First-principles data

Within LAK on r²SCAN geometries, an In atom (bonded to 5 O at 2.00 to 2.25 Å) in a-InGaZnO4 at a low density of 4.75 g/cm³ (pristine structure from quench run 5) (remark: such values missed their lab check, which had only other elements; a learned potential made the glass; the sign means little, as η is near 1) is found to have a quadrupole coupling C_Q of ¹¹⁵In of -208 MHz.